{"compound": "BaInBO3F2", "space_group": "P-62c", "method": "revPBE", "electron effective mass [electron masses]": 0.52}
{"compound": "Ge2N2O", "space_group": "Cmc2_1", "system": "-2% (010) biaxial strain", "method": "PBE", "electron effective mass [electron masses]": 0.32}
{"compound": "Y3AlO6", "space_group": "Cm", "method": "PBEsol", "electron effective mass [electron masses]": 0.49}
{"compound": "GaScO3", "space_group": "P3m1", "method": "r2SCAN", "electron effective mass [electron masses]": 0.35}
{"compound": "Mn2Ta2O7", "space_group": "Fd-3m", "system": "+1.6% (001) biaxial strain", "method": "PBE", "remark": "not the ground state", "electron effective mass [electron masses]": 0.40}
{"compound": "NiZnTi2O6", "space_group": "R3", "method": "PBEsol", "remark": "doubtful", "electron effective mass [electron masses]": 2.81}
{"compound": "PdP2", "space_group": "C2/c", "method": "PBEsol", "remark": "doubtful: the gap is so narrow that the bands may be inverted", "electron effective mass [electron masses]": 0.14}
{"compound": "BaAl2HfO6", "space_group": "Imm2", "method": "r2SCAN", "electron effective mass [electron masses]": 1.53}
{"compound": "KScZr2O6", "space_group": "P4/mmm", "method": "optB88-vdW", "remark": "doubtful", "electron effective mass [electron masses]": 0.85}
{"compound": "CsPbBrCl2", "space_group": "P4/mmm", "system": "+2.25% uniaxial strain along [001], other dimensions held", "method": "PBEsol", "electron effective mass [electron masses]": 0.22}
{"compound": "Y2AgCuCl8", "space_group": "P-4", "method": "PW91", "electron effective mass [electron masses]": 1.35}
{"compound": "BaSrTiPbO6", "space_group": "Pmm2", "system": "+2.4% (001) biaxial strain", "method": "TPSS", "electron effective mass [electron masses]": 0.45}
{"compound": "GaAl2Sb3", "space_group": "I-4m2", "method": "PBEsol", "electron effective mass [electron masses]": 0.07}
{"compound": "W3MoSe8", "space_group": "P-6m2", "system": "[11-20] axis strained uniaxially by +1%", "method": "GFN1-xTB (tight binding)", "remark": "doubtful", "electron effective mass [electron masses]": 1.06}
{"compound": "HfSSe", "space_group": "P3m1", "method": "r2SCAN", "electron effective mass [electron masses]": 0.57}
{"compound": "Hf2SnGeO8", "space_group": "Cmmm", "system": "-1.5% (010) biaxial strain", "method": "r2SCAN", "electron effective mass [electron masses]": 0.40}